First-principles data

PBE run on rhombohedral FHg₂P (R3m) finished: cell volume per atom = 24.7 Å^3/atom
MACE-MPA-0 (machine-learned potential) run on rhombohedral As₂PtZn (R3m) finished: elastic tensor component C11 = 74.49 GPa, elastic tensor component C12 = 64.78 GPa, elastic tensor component C13 = 48.31 GPa, elastic tensor component C33 = 78.97 GPa, elastic tensor component C44 = -4.26 GPa
LDA run on rhombohedral GeS₄SbSc (R3m) finished: cell volume per atom = 20.5 Å^3/atom
PBE+D3(BJ) run on beta-Sb₂Te₃ (C2/m), at p = 0.5 GPa finished: longest Sb bond length in the first coordination shell = 3.269 Å, ΔV/V0 = -1.501 %
LDA run on orthorhombic Al₂N₅Sc₂Y (Imm2) (remark: without LO-TO splitting) finished: maximum zone-center phonon frequency (no LO-TO splitting) = 739 cm^-1
PBEsol run on trigonal Al₂GaIn₃N₆ (P3m1), biaxially strained by -2.4% in the (112̄0) plane finished: cell volume per atom = 12.7 Å^3/atom
LDA run on ZrI4 (P-43m), +2% biaxial strain in the (001) plane finished: electron band mass = 1.73 mₑ
PBE+D2 run on SiO2 (P6222) (remark: doubtful: it includes the strain energy of another functional's geometry) finished: E − E(P1) = -44.01 meV atom⁻¹
PBEsol run on Cd3BN3 (P4/mmm), -1% uniaxial strain along [100] finished: c = 8.502 Å, ρ = 7.050 g/cc, ⟨dNN⟩ = 1.890 Å, smallest first-neighbour distance of boron = 1.356 Å, longest B bond length in the first coordination shell = 1.356 Å, average lateral strain = 0.319 %
PBE run on MnWSb2 (P-3m1), at 3 GPa finished: ΔV/V0 = -5.497 %
PBEsol run on tetragonal AgBiSe₂ (P4/mmm) finished: formation energy per atom = -0.16 eV atom⁻¹; vs measured: AgBiSe2 (P-3m1): formation enthalpy -94.1 kJ/mol (298 K, EMF)
LDA run on monoclinic ordered Mg₀.₃₇₅Zn₀.₆₂₅S (Pm) finished: calculated minimum vertical band gap = 2.349 eV